Simulation summary

When a (101) slab of tetragonal O2Ti in P42/mnm (rutile-type structure, 17.4 Å slab, cut between atomic planes 0.97 Å apart, with O outermost on both sides, reconstructed in a cell of 5.46 × 9.19 Å) is calculated with r2SCAN (remark: may depend on the slab's thickness; on a k-mesh that may miss the band edges), the calculated slab band gap including surface states is 2.46 eV. We ran transition-state theory with Eckart tunneling on PBE0-D3(BJ)//ωB97X-D3(BJ) on the exchange reaction ZrF4(g) + SiH(CH3)3(g) → ZrHF3(g) + SiF(CH3)3(g) (remark: not checked against measurements) and found that its log₁₀ of the second-order rate constant (cm³ molecule⁻¹ s⁻¹) in the infinite-pressure limit at 100 °C is -25.8, its log₁₀ of the second-order rate constant (cm³ molecule⁻¹ s⁻¹) in the infinite-pressure limit at 200 °C is -23.4, its log₁₀ of the second-order rate constant (cm³ molecule⁻¹ s⁻¹) in the infinite-pressure limit at 300 °C is -21.8 and its log₁₀ of the second-order rate constant (cm³ molecule⁻¹ s⁻¹) in the infinite-pressure limit at 400 °C is -20.7. We ran LAK on r2SCAN geometries on an O atom (bonded to 2 In and 1 Ga at 1.79 to 2.23 Å) in amorphous indium gallium oxide with an atomic In:Ga ratio of 1:2 (defect-free, quenched sample 4) (remark: such values missed their lab check; a learned potential made the glass) and found that its ¹⁷O C_Q is 4.86 MHz. When gaseous TaF2Cl2 (name: dichlorodifluorotantalum) is calculated with G0W0@ωB97X-D3(BJ)//ωB97X-D3(BJ) (remark: not checked against measurements), the ionisation energy of occupied level 7, counted from the highest, degenerate levels grouped is 14.5 eV, the ionisation energy of occupied level 8, counted from the highest, degenerate levels grouped is 15.7 eV, the ionisation energy of occupied level 9, counted from the highest, degenerate levels grouped is 16.0 eV, the ionisation energy of occupied level 10, counted from the highest, degenerate levels grouped is 16.4 eV, the ionisation energy of occupied level 11, counted from the highest, degenerate levels grouped is 16.5 eV and the ionisation energy of occupied level 12, counted from the highest, degenerate levels grouped is 17.4 eV. When W(NtBu)2(NMe2)2 adsorbed on fluorinated wurtzite ZnO(10-10), with 11.9 F per nm² (coverage 0.50 per nm², intact) is calculated with r2SCAN+rVV10 (remark: the surface is metastable, as it has a lower form; a bond of the surface opens), the energy cost of deforming the surface to its adsorbed geometry is 1.86 eV, the molecular deformation energy on adsorption is 1.19 eV, the interaction energy (E_int) of the distorted fragments, adsorbate and surface is -5.56 eV and the change in nonlocal dispersion energy on adsorption is -0.91 eV. We ran RPBE//rev-vdW-DF2 on the reaction Ti(CH3)Cl3* → Ti(CH3)Cl2* + Cl* on Al-terminated γ-TiAl(110) precovered with 8.8 Cl per nm² (1.37 nm² cell) (remark: the surface itself rearranges; counts from the reactant's rearranged layer; the top may be too high, as its layer is in a higher form than the reactant's; the search may have missed a lower arrangement of the layer; may include a further rebuilding of the surface; the layer is metastable; only an estimate, as no saddle converged; it binds differently on the clean surface) and found that its difference in gas-referenced transition-state energy between the covered and clean surfaces (covered − clean) is 5.64 eV. When Sc_Si–Be_Si in 4H-CSi (in its lowest form at each charge) is calculated with r2SCAN (remark: not checked against measurements), the P_min (q = -2, EF at VBM), lowest principal value of the elastic dipole tensor Pij (P > 0 for expansion) is 8.1 eV, the middle eigenvalue of the elastic dipole tensor, charge state -2, EF at the valence band maximum (positive for lattice expansion) is 12.3 eV and the largest elastic dipole eigenvalue at charge -2, Fermi energy at the valence-band maximum (positive if the lattice expands) is 12.8 eV. We ran r2SCAN+rVV10 on rev-vdW-DF2 geometries on an ordered monolayer of the phosphonic acid C12H27O3P (R-PO(OH)2 → RPO3H* + ½ H2, R = dodecyl) on adsorbate-free Ti(0001) surface (4.49 molecules per nm², 1 per cell) (remark: not checked against measurements; r2SCAN+rVV10's magnetism here may be an artefact; without spin, though the layer may be magnetic) and found that its ΔE_rxn per molecule (vs uncoated surface + gas, negative if favourable) is -5.15 eV.